DFT results

| compound | case | functional | remark | result |
|---|---|---|---|---|
| a (111) superlattice of perovskite SrTiO3 and SrZrO3 | 2 and 2 cation planes in turn, stress-free, space group Pc | r2SCAN+rVV10 | not checked against measurements | share of O in the valence band edge 0.96; share of Ti in the conduction band edge 0.82; share of Zr in the conduction band edge 0.10 |
| gas-phase ion-pair dissociation e⁻ + ReOBr → ReBr⁺ + O⁻ + e⁻ | - | CCSD(T)//ωB97X-D3(BJ) | not checked against measurements; some of this molecule's thresholds have a large triples correction; includes a large, rough spin-orbit shift | thermochemical threshold energy at 0 K 12.96 eV |
| formation of Al(CH₃)₂* and CH₃CH(CH₃)O* from Al(CH₃CH(CH₃)O)(CH₃)₂* on the Al₃Ti(110) surface terminated by aluminum | - | r2SCAN+rVV10//rev-vdW-DF2 | the same calculation in rev-vdW-DF2 missed its lab check; only an estimate, as no saddle converged; a reactant or product has no intact minimum | energy of the transition state relative to the gas-phase reactant -1.52 eV |
| H-terminated Si₀.₅Ge₀.₅(100)-(2×1) with one H per dimer atom | reaction Si-H* + Hf(NMe2)4 → Si-Hf(NMe2)3* + HNMe2 (ligand exchange on a hydrogen-ended surface), surface cell area 1.22 nm² | transition-state theory on ωB97M-V//r2SCAN+rVV10 | not checked against measurements; a lower path may exist; one random arrangement of the alloy | log10 of the rate constant of crossing the barrier in s⁻¹ (from the adsorbed state, 100 °C) 2.4; log10 of the rate constant of crossing the barrier in s⁻¹ (from the adsorbed state, 200 °C) 4.6; log10 of the rate constant of crossing the barrier in s⁻¹ (from the adsorbed state, 300 °C) 6.1; log10 of the rate constant of crossing the barrier in s⁻¹ (from the adsorbed state, 400 °C) 7.1 |
| amorphous In-Ga oxide (In:Ga = 1:1) | O atom (neighbours Ga at 1.88 Å (which has 4 O), In at 2.05 Å (5 O), In at 2.23 Å (6 O); 2.46 Å from the defect) at an O vacancy (charge +1; the missing O was bonded to 1 In and 2 Ga; nearest metals Ga at 1.7 Å, Ga at 2.0 Å, In at 2.3 Å, In at 3.5 Å and In at 3.5 Å) | HSE06 on r2SCAN geometries | a learned potential made the glass; this form is never the stable one in HSE06 | net s spin on the atom (in its PAW sphere) 0.007 electrons; net p spin on the atom (in its PAW sphere) 0.050 electrons |
| yttrium–molybdenum neutral-atom pair in isolation | lowest-energy state found, with respect to the isolated atoms | scalar-relativistic MP2 | not checked against measurements; far from CCSD(T), as second order isn't enough | interaction energy (1.5 Å apart) 14.33 eV; interaction energy (1.6 Å apart) 6.860 eV |
| EtCOOH adsorbed on bare RuAl(110) | molecular adsorption, coverage 1.00 nm⁻² | rev-vdW-DF2 | the same calculation in r2SCAN+rVV10 missed its lab check | adsorption energy (negative if bound) -0.94 eV |
| interstitial H in amorphous InGaZnO4 (cooled at 270 K/ps) | charge -1, as a hydroxyl whose O is bonded to Zn at 2.01 Å, Zn at 2.06 Å, In at 2.34 Å, with the next O 2.54 Å from H | r2SCAN | a learned potential made the glass; this method's wavenumbers just missed their lab check | harmonic O-H stretch wavenumber 3694 cm-1; O-H bond length 0.968 Å; Bader charge of H 0.59 e |
| P at the Ir/TiN coincidence phase boundary with (111) planes facing each other and N-terminated TiN | solute at the most open of the Ir sites, 1.02 nm² of interface per solute, matching 16:13 surface unit cells, rotated 13.9°, TiN at 0.8% and 0.8% strain | r2SCAN | not checked against measurements; an idealized interface, with no sites tried inside the TiN; the solute relaxes over 1 Å off that site | segregation energy from a substitutional site in bulk Ir (negative if bound) -2.33 eV |
| polar orthorhombic ZrO₂ with Ce substituting for 6.25% of the cations | (001) film, -2% biaxial strain, Zr₃₀Ce₂O₆₄ SQS cell, single domain, axis 1 = long axis, axis 3 ∥ P (fluorite reference) | r2SCAN+rVV10 | not checked against measurements | elastic constant C44 88 GPa; elastic constant C55 95 GPa; elastic constant C66 138 GPa |
| rutile TiO2 with 2 Ga for Ti and 1 O vacancy in 8 formula units | lowest arrangement found, (101) film clamped to the lattice of SnO2, space group P1, the ideal rutile cell's axes | PBEsol | the same calculation in PBEsol on the r2SCAN+rVV10 structure missed its lab check; for one orientation of the dopants | optical permittivity along a 5.43; optical permittivity along b 5.61; optical permittivity along c 6.61 |
| gaseous Si(vinyl)Cl3 | name: trichloro(vinyl)silane | binary-encounter-Bethe (BEB) theory on Hartree-Fock orbitals with an ωB97M-V threshold | not checked against measurements | total electron-impact ionization cross section at 12 eV 0.151 Å²; total electron-impact ionization cross section at 15 eV 1.52 Å²; total electron-impact ionization cross section at 20 eV 5.21 Å²; total electron-impact ionization cross section at 30 eV 10.5 Å²; total electron-impact ionization cross section at 50 eV 14.9 Å²; total electron-impact ionization cross section at 70 eV 15.8 Å² |
| surface reaction WO₂Cl_ads → WOCl_ads + O_ads on single-crystal W(110) | - | r2SCAN+rVV10//rev-vdW-DF2 | the same calculation in rev-vdW-DF2 missed its lab check | activation barrier from the adsorbed reactant 0.11 eV |
| cyclo[C(CH₂CH₂)CHCHCHCH]* + * → cyclo[C(CHCH₂)CHCHCHCH]* + H* over Ru(10-11) | - | harmonic transition-state theory on RPBE//rev-vdW-DF2 | - | log10 of the forward rate constant in s⁻¹ (200 °C) 11.3; log10 of the forward rate constant in s⁻¹ (300 °C) 11.6; log10 of the forward rate constant in s⁻¹ (400 °C) 11.9; log10 of the backward rate constant in s⁻¹ (300 °C, per site at unit coverages) 4.7 |
| gas-phase dissociative electron attachment e⁻ + WOCl4(PMe3) → WOCl3(PMe3)⁻ + Cl | - | PBE0-D3(BJ)//ωB97X-D3(BJ) | not checked against measurements | thermochemical threshold energy at 0 K 0.54 eV |
| amorphous Ga₂O₃ | Ga atom (neighbours O at 1.86, 1.88, 1.89, 1.93 and 2.06 Å; nearest metal Ga at 2.88 Å), defect-free, melt-quenched sample 2 | r2SCAN ΔSCF | not checked against measurements; a learned potential made the glass | core-level Ga 2p binding-energy shift (relative to its element's mean in the defect-free film) -0.20 eV |